Crystal	Case	Method	Remark	Result
amorphous HfO2 with 6.7 OH per nm²	reaction O-H* + Ru(PhEt)(Et-chd) → O-Ru(Et-chd)(PhEt·H)* (Ru(PhEt)(Et-chd) = (1-ethyl-1,4-cyclohexadiene)(ethylbenzene)ruthenium), 1.19 nm² cell, gas at 10 Pa	transition-state theory on ωB97M-V//r²SCAN+rVV10	r2SCAN+rVV10 missed its lab check on sticking probabilities; a lower path may exist; crowded by its periodic images; one patch of a glass that a learned potential made; with estimated vibrations	log10 of the forward rate constant from the adsorbed state (s⁻¹) at 250 °C -10.4
a-SiO2 with an OH site density of 4.1 sites/nm²	reaction O-H* + Hf(NMe2)4 → O-Hf(NMe2)3* + HNMe2 (Hf(NMe2)4 = tetrakis(dimethylamido)hafnium) at a full inhibitor layer of 1,2,4-triazole (bound by triazole + OH* → C2H2N3* + H2O; 3.4 per nm²), lateral cell area 1.45 nm², under 10 Pa of gas	transition-state theory on rev-vdW-DF2//r²SCAN+rVV10	not checked against measurements; a higher saddle may lie on the way; an unconfirmed saddle; one patch of a glass that a learned potential made; the slab has a lower form; with estimated vibrations	log10 of the forward rate constant from the adsorbed state (s⁻¹) at 250 °C 2.8
a-Si3N4 with 4.3 NH2 and 4.3 NH groups per nm² after chemisorption of Mo(cht)(CO)3 as Mo(cht)(CO)2* with loss of CO	reaction Mo(cht)(CO)2* + H2 → MoH(CO)2(cht·H)*, lateral cell area 1.16 nm², under 10 Pa of gas	transition-state theory on optB88-vdW//r²SCAN+rVV10	not checked against measurements; a lower path may exist; its edge-sharing tetrahedra may be unusually reactive; one patch of a glass that a learned potential made; the slab has a lower form	log10 of the forward rate constant from the adsorbed state (s⁻¹) at 250 °C -0.7
a-Al2O3 with an OH site density of 7.2 sites/nm²	reaction O-H* + MoO2Cl2 → O-MoO2Cl* + HCl at a full inhibitor layer of 1,2-ethanedithiol (bound by ethanedithiol + OH* → C2H5S2* + H2O; 2.7 per nm²), lateral cell area 1.11 nm², under 10 Pa of gas	transition-state theory on rev-vdW-DF2//r²SCAN+rVV10	not checked against measurements; one patch of a glass that a learned potential made; the slab has a lower form; with estimated vibrations	log10 of the forward rate constant from the adsorbed state (s⁻¹) at 400 °C 2.0